Computed values

We ran DFT-PBEsol on Cu2PtNiSr4P4 in Imm2 (-1% biaxial strain parallel to (001)) (remark: without LO-TO splitting) and found that its highest zone-center phonon is 345 cm-1.